Computed values

- AuCdSn2 (P-6m2), P-6m2 order with 25% unlike pairs: PBE (remark: doubtful) energy relative to the P-6m2 order with 50% unlike pairs 8.013 meV/atom